{"compound": "Sn3GeSSe2Te", "system": "two-dimensional structure", "method": "PBE", "computed bandgap energy [eV]": 1.0}
{"compound": "AlB3Sb4", "space_group": "#187", "method": "HSE06", "computed bandgap energy [eV]": 0.0}